Simulation summary

ScAu₅ (No. 12) by r2SCAN => density of states within about 0.2 eV of the Fermi level 0.372 states/eV per atom
Sr₃MgO (No. 221), neutral O monovacancy, 40-atom cell, chemical potentials of the pure elements by r2SCAN (remark: doubtful) => defect formation energy 6.08 eV